Calculated properties

ωB97M-V//ωB97X-D3(BJ) gives the gas-phase dissociation AlFI⁺ → AlI⁺ + F (remark: not checked against measurements) a dissociation energy at 0 K of 5.60 eV.
TASK gives an ordinary bond between two Si atoms near the SiO2/Si(110) boundary in model 2 (1.9 Å into the Si from interface 2, at a site bonded to 1 O + 3 Si) (remark: one site in one model; shallow levels aren't counted) a stable charge across the gap of Si of 0.00 e.